| formula | space group | functional | remark | static k value | observed |
|---|---|---|---|---|---|
| orthorhombic BaCr2S4 | Pmmn | r2SCAN and HSE06 | - | 10.9 | - |
| MgAs2 | I4122 | DFT-r2SCAN | - | 12.9 | - |
| monoclinic AgGaO8Se2 | C2/m | DFT-r2SCAN | - | 8.7 | - |
| orthorhombic Cl9Rb3Ti2 | Cmc2_1 | r2SCAN+U+rVV10 and HSE06 | has imaginary modes | 7.3 | - |
| orthorhombic tin monoxide (SnO) | P2_12_12_1 | DFT-r2SCAN | - | 12.8 | SnO (tP4, P4/nmm): static permittivity = 9.72 |
| orthorhombic AuLaSeSrTe2 | Cmcm | r2SCAN and r2SCAN+rVV10 | - | 19.5 | - |
| Pr2NiO4 | P42/ncm | r2SCAN+U and HSE06 | - | 19.0 | - |
| gamma-Zr(H2PO4)(PO4)·2H2O | - | r2SCAN and r2SCAN+rVV10 | - | 7.2 | - |
| monoclinic FO2Sb | Cc | DFT-r2SCAN | - | 11.7 | - |
| Ba2CrNbO6 | P63/mmc | r2SCAN+U and PBEsol+U | - | 33.4 | - |
| cubic AlIrMgZr | F-43m | DFT-r2SCAN | - | 35.5 | - |
| orthorhombic P2Sr2Zn | Ibam | r2SCAN and r2SCAN+rVV10 | - | 17.5 | - |
| tetragonal HgRb2SnTe4 | I-42m | r2SCAN and r2SCAN+rVV10 | - | 11.3 | - |
| trigonal MoTe6W2 | P3m1 | r2SCAN and r2SCAN+rVV10 | - | 14.6 | - |
| triclinic AlBiBr6 | P-1 | r2SCAN and r2SCAN+rVV10 | - | 8.4 | - |
| cubic YOF | F-43m | DFT-r2SCAN | - | 13.4 | - |
| tetragonal Ba2BiCa2SbSe | I4mm | r2SCAN and r2SCAN+rVV10 | - | 35.0 | - |
| BaCuScSe3 | Cmcm | DFT-r2SCAN | - | 18.7 | - |
| tetragonal GaInMgSe4 | I-4 | r2SCAN and r2SCAN+rVV10 | - | 8.8 | - |
| tetragonal sodium tetrathiostannate (Na4SnS4) | P-42_1c | DFT-r2SCAN | - | 7.9 | - |
| tetragonal F6MgNiPd | P4_2nm | r2SCAN+U and HSE06 | - | 5.2 | - |
| monoclinic C16H6O8Pb2 | C2/m | r2SCAN and r2SCAN+rVV10 | - | 7.8 | - |
| triclinic NiOSSn | P-1 | r2SCAN and HSE06 | - | 25.7 | - |
| SrMn2(P2O7)2 | P-1 | r2SCAN+U and HSE06 | - | 8.3 | - |
| triclinic AlCoO8W2 | P-1 | r2SCAN+U and HSE06 | - | 18.1 | - |
| monoclinic MnO6Si2Zn | C2/c | r2SCAN+U and HSE06 | - | 7.4 | - |
| β-copper tetraborate | - | r2SCAN and HSE06 | - | 7.2 | - |
| pyrochlore lutetium titanate | Fd-3m | DFT-r2SCAN | has imaginary modes | 285.0 | - |
| Tl2TiO3 | Pnma | DFT-r2SCAN | - | 14.1 | - |
| rhombohedral CdO6Rb2Se2 | R-3m | DFT-r2SCAN | - | 7.7 | - |
| Sr3Ge2As4 | P21/c | r2SCAN and r2SCAN+rVV10 | - | 15.9 | - |
| orthorhombic strontium trisulfide (SrS3) | Aea2 | r2SCAN and r2SCAN+rVV10 | - | 10.7 | - |